Calculated properties

underdense amorphous InGaZnO4 of density 4.75 g/cm³, O atom (bonded to 2 In and 1 Ga; 3.33 Å from the defect) at interstitial H (charge -1; as a hydroxyl; nearest metals Ga at 2.6 Å, In at 2.9 Å, In at 3.0 Å, Ga at 3.8 Å and Zn at 3.8 Å)
functional: DFT-r2SCAN
remark: such values missed their lab check; a learned potential made the glass; metals trap two of the electrons, and in HSE06 such forms are almost never as stable as charge +1
¹⁷O quadrupole coupling constant (C_Q): 3.93 MHz
quadrupolar asymmetry: 0.57

F-43m SiGe containing 3.7×10²⁰ cm⁻³ of Sn_Ge defects (1.56% of Ge sites), ordered alloy, periodic dopants in charge state q = 0, undoped lattice parameters from r2SCAN, w/o SOC
functional: TASK on r2SCAN geometries
remark: not checked against measurements
E_c(L) − E_CBM in the undoped host: 0.541 eV
change from undoped to doped in the band-edge-referenced energy of the L conduction valley: 0.007 eV

wurtzite CoO(0001) with 5.7 bridging OH per nm² (a model of cobalt's native oxide), reaction Ru(tmm)(CO)3 → C7H5O3Ru* + H* (by C-H scission, and then H2O leaves to the gas, taking the surface's OH with it; Ru(tmm)(CO)3 = tricarbonyl(trimethylenemethane)ruthenium), 1.40 nm² cell
functional: rev-vdW-DF2//r2SCAN+rVV10
remark: not checked against measurements; this method nearly closes the oxide's gap
annealed-surface reaction energy, separated reactants to adsorbed products: -0.16 eV
annealed-surface reaction energy, separated reactants to separated products: 0.94 eV
E_des of the gaseous product: 1.10 eV

ZnCl2 on Co(0001)
functional: rev-vdW-DF2
remark: some starts fell apart, so it may be short-lived
nearest surface Co distance from adsorbate Zn: 2.47 Å
nearest surface Co distance from adsorbate Cl: 2.48 Å
Zn–Cl bond distance in the adsorbate: 2.26 Å

α-quartz SiO2 in P3_221, No. 154, carbon–tin defect pair (C_Si–Sn_Si), net charge 0 e
functional: DFT-r2SCAN
remark: such values missed their lab check
O 1s initial-state CLS (binding-energy scale, perfect-crystal reference) of one atom at a distance of 4.1 Å from the defect centre: 0.12 eV
Si 2p initial-state CLS (binding-energy scale, perfect-crystal reference) of one atom at a distance of 4.6 Å from the defect centre: -0.10 eV

amorphous oxide of Ga and Zn in the atomic ratio 1:5, O atom (neighbours Ga at 1.79 Å (which has 3 O), Zn at 1.93 Å (4 O), Zn at 2.04 Å (4 O); 2.87 Å from the defect) at an O vacancy (charge +1; the missing O was bonded to 1 Ga and 2 Zn; nearest metals Ga at 1.8 Å, Zn at 1.9 Å, Zn at 2.0 Å, Zn at 3.2 Å and Ga at 3.2 Å)
functional: HSE06 on r2SCAN geometries
remark: a learned potential made the glass; this form is never the stable one in HSE06
l = 0 component of the spin population in the atom's PAW augmentation sphere: 0.003 electrons
n_p↑ − n_p↓ within the atomic PAW sphere: 0.062 electrons

polar o-phase (Pca21) Hf0.75Zr0.25O2 containing uncompensated O vacancies at a site concentration of 1.56%, zero pressure, one Hf24Zr8O63 SQS
functional: r2SCAN+rVV10
Bader charge of Hf (average): 2.73 e
Bader charge of Zr (average): 2.56 e
Bader charge of O (average): -1.36 e

5-layer stack of WSe2 in AbA BcB CaC AbA CaC stacking, site order: bottom to top, uppercase = anion
functional: HSE06 on r2SCAN+rVV10 geometries
remark: not checked against measurements
CB edge position (0.56 of the way from the zone centre to K) vs. top vacuum level: -3.610 eV
fraction of the CBM state localized on layer 1 from the bottom: 22 %
fraction of the CBM state localized on layer 2 from the bottom: 37 %
fraction of the CBM state localized on layer 3 from the bottom: 27 %
fraction of the CBM state localized on layer 4 from the bottom: 11 %
fraction of the CBM state localized on layer 5 from the bottom: 4 %

a 4-atom Mo cluster on bare Si(100), with buckled dimers (p(2×2))
functional: r2SCAN+rVV10
remark: this method missed its lab check; reactions weren't searched for, so a lower one may exist
relative energy of the surface-bond-cleaving geometry versus the lowest-lying intact geometry: -0.07 eV

gas-phase dissociative ionization e⁻ + BF3(SMe2) → BF2(SMe2) + F⁺ + 2 e⁻
functional: r2SCAN-D4//ωB97X-D3(BJ)
remark: not checked against measurements
0 K thermochemical limit for the reaction: 24.52 eV

Mg-Ta co-doped wurtzite GaN with 25% Mg and 12.5% Ta on the cation sites, zero pressure, one Ga30Mg12Ta6N48 SQS
functional: DFT-HSE06
remark: not checked against measurements
basal-plane static dielectric constant at fixed strain: 10.06
clamped static relative permittivity along the c axis: 11.79

native oxide of tungsten, modeled as amorphous WO3 with 4.1 OH per nm², H2 adsorbed on a full inhibitor layer of (dimethylamino)trimethylsilane (bound by SiMe3(NMe2) + H* → SiC3H9* + C2H7N; 2.7 per nm²), surface cell area 1.46 nm²
functional: HSE06-D3(BJ)//r2SCAN+rVV10
remark: r2SCAN+rVV10 missed its lab check on layers' densities and losses; one patch of a glass that a learned potential made
molecular adsorption energy (negative if bound): -0.09 eV

AsH3 on clean Ru(0001), intact molecule, surface coverage 0.99 nm^-2
functional: rev-vdW-DF2
remark: at best metastable, as a reacted form is lower in r2SCAN+rVV10
minimum As-Ru distance between adsorbate As and surface Ru: 2.44 Å

vacant O site in amorphous In–Zn oxide (In:Zn = 1:1), simulation cell of 162 atoms, sample ID 5
functional: HSE06 (relaxed in HSE06)
remark: a learned potential made the glass; not checked against measurements; the RPA puts such levels lower in energy; corrected for the glass's own relaxation
depth of the thermodynamic transition level ε(+2/0) below the CBM, using the most stable site for each charge: -0.40 eV

clean (-111) surface of monoclinic HfO2, one impact of a neutral 15 eV Ar atom, incident along the normal, aimed at a point 0.1 Å from the highest atom, which is O, on a line that passes 0.10 Å from O at the top and 1.82 Å from Hf 0.9 Å below the top, slab at 0 K
functional: DFT-r2SCAN
remark: not checked against measurements; one trajectory, not a mean
E(relaxed slab) + E(departed species at rest) − E(initial slab) − E(free projectile): 1.97 eV

monoclinic (P21/c) Hf0.25Zr0.75O2 with Sr on 3.12% of the cation sites and compensating vacancies on 1.56% of the O sites, stress-free, one quasi-random Zr24Hf7SrO63 cell
functional: r2SCAN+rVV10
mean static relative permittivity at constant strain: 19.3
smallest principal static relative permittivity, strain-clamped: 15.9
second-largest principal static permittivity at constant strain: 20.3
largest principal low-frequency dielectric constant, clamped (fixed strain): 21.6

pristine W(100), one impact of a neutral 8 eV He atom, 0° off-normal, 0 K slab, initial line of flight 0.46 Å from W in the top layer and 1.80 Å from W at z = 1.5 Å, depth z positive into the slab from the outermost host atom
functional: r2SCAN molecular dynamics
remark: one trajectory, not a mean
depth z of the projectile 20.2 fs into the simulation: -1.75 Å
depth z of the projectile 23.7 fs into the simulation: -2.24 Å
depth z of the projectile 27.2 fs into the simulation: -2.74 Å
depth z of the projectile 30.6 fs into the simulation: -3.25 Å

amorphous In-Ga-Zn oxide (In:Ga:Zn = 1:2:1), H atom (neighbours Ga at 1.58 Å (which has 3 O); nearest O at 2.69 and 2.72 Å) at an O vacancy holding one H (charge 0; as H on metal; the missing O was bonded to 3 In and 1 Ga; nearest metals Ga at 2.2 Å, In at 2.4 Å, In at 2.5 Å, In at 2.6 Å and Zn at 3.1 Å)
functional: DFT-r2SCAN
remark: not checked against measurements; a learned potential made the glass; it may ionize in a larger cell; this form is never the stable one in HSE06
¹H isotropic hyperfine parameter a: 20.6 MHz
smallest-magnitude principal value of the ¹H hyperfine tensor: 17.9 MHz
principal hyperfine parameter A_ii of ¹H (second largest in magnitude): 18.5 MHz
principal value of A(¹H) with the largest magnitude: 25.4 MHz

alpha-Al2O3 in R-3c, S on O's site, net spin 1 μB at charge +3 and 0 μB at charge +2, in a metastable form at charge +2
functional: HISS + one-dimensional multiphonon theory with HSE06 coupling
remark: it has rearranged away from the named sites; one charge is never the lowest (negative U); one vibration describes it poorly; the carrier changes its orbital on the way; from an extrapolated curve; the repulsion is overstated; such values missed their lab check badly, and real capture can be far faster
direct non-radiative multiphonon capture cross-section for holes at 300 K, defect initially in charge state +2: 2e-19 cm²

non-crystalline In–Ga–Zn oxide with [In]:[Ga]:[Zn] = 4:2:3, O atom (neighbours Ga at 1.80 Å (which has 3 O), Zn at 1.97 Å (4 O), In at 2.05 Å (5 O); 2.92 Å from the defect) at an O vacancy (charge +1; the missing O was bonded to 1 In, 1 Ga and 2 Zn; nearest metals Ga at 1.7 Å, Zn at 2.1 Å, Zn at 2.2 Å, In at 2.4 Å and Zn at 3.5 Å)
functional: DFT-r2SCAN
remark: a learned potential made the glass; this form is never the stable one in HSE06
l = 0 component of the spin population in the atom's PAW augmentation sphere: 0.005 electrons
n_p↑ − n_p↓ within the atomic PAW sphere: 0.046 electrons

TiO2 in the anatase structure with Ti-site substitution of 1 Te per 16 f.u., stress-free, space group P-4m2, the ideal anatase cell's axes a ≤ b, single domain at 0 K and fixed strain
functional: DFT-PBEsol
remark: the same calculation in r2SCAN+rVV10 missed its lab check; functionals give different space groups; the gap is narrow, which makes responses unsure
min. principal dielectric constant (static): 33.5
middle eigenvalue of ε_static: 83.5
highest principal value of the static permittivity tensor: 83.5

Al2Cu in I4/mcm, No. 140
functional: DFT-r2SCAN
mean Bader charge on copper: -2.10 e
mean Bader charge on aluminum: 1.05 e

BN in F-43m, No. 216, hydrogen in an interstitial position, net charge +1 e
functional: DFT-r2SCAN
N Bader charge (one atom, 1.0 Å from the defect center): -1.79 e
B Bader charge (one atom, 1.4 Å from the defect center): 2.18 e
N Bader charge (one atom, 1.7 Å from the defect center): -2.18 e
⟨q_Bader⟩ over 2 B atoms at 1.9 Å from the defect centre: 2.20 e
⟨q_Bader⟩ over 4 N atoms at 2.3 Å from the defect centre: -2.20 e
⟨q_Bader⟩ over 3 B atoms at 2.3 Å from the defect centre: 2.20 e

adsorbed SiCl4 on the distorted bare c-TaN(100) surface, coverage 0.65 per nm², reacted: split into Si (on N) and 4 × Cl (on Ta), 4 Si-Cl bonds opened
functional: vdW-DF2
remark: the same calculation in r2SCAN+rVV10 missed its lab check; the thin slab distorts; the surface is metastable, as it has a lower form; other products may be lower
reactive adsorption energy from the gas (negative if exothermic): -3.77 eV

the reaction Co(iPr-amd)2(g) + Si2H6(g) → CoSi2(s) + 2 CH3CCH(g) + 4 CH3CN(g) + C2H4(g) + 8 H2(g), iPr-amd: N,N'-diisopropylacetamidinate
functional: ωB97M-V with measured sublimation enthalpies and rev-vdW-DF2's formation energy of the solid
remark: this method missed its lab check
ΔH(298 K) of reaction: 7.30 eV

step from cyclo[C(CHC)CHCHCHCH]* and O* (initial state) to cyclo[C(CHC)CCHCHCH]* and OH* (final state) on the Ir(111) facet
functional: optB88-vdW//rev-vdW-DF2
remark: the same calculation in rev-vdW-DF2 missed its lab check; the barrier may be too low, as DFT didn't follow the whole path
activation barrier with respect to the separately adsorbed reactants: 1.52 eV

PdSc in Pm-3m, No. 221
functional: RPBE + Boltzmann transport with electron-phonon scattering
remark: the same calculation in r2SCAN missed its lab check; the phonons aren't converged
phonon-limited electrical resistivity at 295 K: 10.4 μΩ-cm
electron mean free path λ at 295 K, from the ρλ product and the phonon-limited resistivity: 7.78 nm

Cu in Fm-3m, No. 225, molybdenum on a copper site at a coherent twin boundary (CTB) on (111)
functional: RPBE on r2SCAN geometries
remark: not checked against measurements
ΔE_seg (site adjacent to the fault plane, nearest position, negative = segregation favored): 0.065 eV
segregation energy at the lowest-energy site near the fault (negative = bound): -0.004 eV

(001)-oriented ferroelectric PbTiO3 film (P4mm) sandwiched between short-circuited TiN(001) electrodes, 17 cation planes thick, ending in TiO2, rock-salt TiN strained to fit the film, abrupt single-domain model
functional: r2SCAN+rVV10
remark: not checked against measurements
average out-of-plane polar cation–anion displacement in the bulk: 0.41 Å

AlSc in Pm-3m, No. 221, random substitution of aluminum by scandium, 12% of Al sites, equivalent to 6.1 per 100 total lattice sites
functional: r2SCAN on PBEsol geometries
remark: run without spin, though such a defect may be magnetic
approximate Sc share of the projected DOS at the Fermi level: 97 %
approximate Al share of the projected DOS at the Fermi level: 3 %

F in place of one Co atom 4.3 Å below the Co/Si-terminated CoSi(100) surface
functional: rev-vdW-DF2
F z-coordinate relative to the top atoms of the clean slab (positive towards vacuum): -4.96 Å
off-center displacement of F: 0.77 Å
r(F–nearest Si): 1.82 Å
q_Bader(F): -0.95 e
maximum relaxation distance of any host atom: 0.16 Å

InAs in F-43m, Zn on In's site at the antiphase boundary on (110), after sliding sideways from the ideal structure, charge -1
functional: DFT-r2SCAN
remark: not checked against measurements
ΔE_seg (site adjacent to the fault plane, nearest position, negative = segregation favored): 0.106 eV
segregation energy at the lowest-energy site near the fault (negative = bound): -0.016 eV